First-principles data

We ran r2SCAN+rVV10 on C9H5N3 (P2_1/c) and found that its valence-band hole effective mass at an angle of 6° to a is 2.2 m_e, its m* of holes at 6° from the normal to (001) is 12 m_e and its hole effective mass along the b axis is 12 m_e.
We ran r2SCAN meta-GGA on BaCN2 (R-3m) and found that its effective mass of holes in the a–b plane is 1.9 m_e and its hole effective mass along [001] is 0.82 m_e.